Within SevenNet-l3i5 (machine-learned potential), the (010) surface of AgBi2S3Br [P21/m] (4.0 Å film) is found to have a surface formation energy of 0.1 J m⁻².
Within PET-OMat-S (machine-learned potential), a (0 1 0)-oriented surface of HfTaNbC₃ [Imm2, No. 44] (9.0 Å slab) is found to have a surface formation energy of 1.3 J m⁻².
A (1 0 0)-oriented surface of CuSn₄AuBi₄ [C2, No. 5] (6.6 Å slab) was studied in PET-OMAD-S (machine-learned potential), where its surface formation energy equals 0.4 J m⁻².
The (10-10) surface of Ti2CN [R-3m] (3.5 Å film) was studied in PBEsol, where its surface formation energy equals 3.0 J m⁻².
Within PBEsol, the (11-20) surface of HfZrCN [R3m] (8.1 Å film) is found to have a surface formation energy of 3.3 J m⁻².
A (11-20)-oriented surface of CdGePAs [R3m, No. 160] (4.1 Å slab) was studied in r²SCAN, where its surface formation energy equals 0.2 J m⁻².
The (11-20) surface of VN [P63/mmc] (5.5 Å film) was studied in PET-MAD-S 1.6 (machine-learned potential), where its surface formation energy equals 3.0 J m⁻².
A (0 1 0)-oriented surface of BiSeI (bismuth selenoiodide) [Pnma, No. 62] (8.4 Å slab) was studied in r²SCAN (remark: doubtful: it includes the strain energy of another functional's geometry), where its surface formation energy equals 0.2 J m⁻².